When the (100) surface of Ag2ZnSiSe4 in I-4 (film thickness 6.0 Å) is calculated with optB88-vdW, the electron affinity is 4.13 eV.
When a 2D form of ordered InSe0.5S0.5 in P3m1 (layer count 2) is calculated with PBE+D3(BJ), the electron affinity is 4.53 eV.
When a 2D form of ordered Hf0.5Zr0.5S2 in P2/m (number of layers: 1) is calculated with r2SCAN+D3(BJ)-ATM, the electron affinity is 5.21 eV.
When the (110) surface of ordered Zn0.5Cd0.5Te in I-42d (film thickness 4.5 Å) is calculated with PBE0@PBE, the electron affinity is 2.62 eV.
When a (11-20)-oriented film of YAlO3 (approximately 11 Å thick, indexed in the unit cell of the ordered structure) is calculated with revTPSS, the electron affinity is 2.29 eV.
We ran PBEsol on the (11-20) surface of Hg2AsI in R3m (4.5 Å film) and found that its electron affinity is 3.65 eV.
We ran PBE on the (110) surface of CsCl-type RbBr in Pm-3m (film thickness 17.3 Å) and found that its electron affinity is 1.22 eV.
We ran PBEsol on the (11-20) surface of ordered Mg0.5Cd0.5S in R3m (film thickness 6.1 Å) and found that its electron affinity is 3.68 eV.